## In3PtRh2Y3 (P-62m)
r2SCAN results
4d-projected local density of states at the Fermi level per eV per yttrium atom: 0.62
4d-projected local density of states at the Fermi level per eV per rhodium atom: 0.37
5d-projected local density of states at the Fermi level per eV per platinum atom: 0.22
5s-projected local density of states at the Fermi level per eV per indium atom: 0.033
5p-projected local density of states at the Fermi level per eV per indium atom: 0.53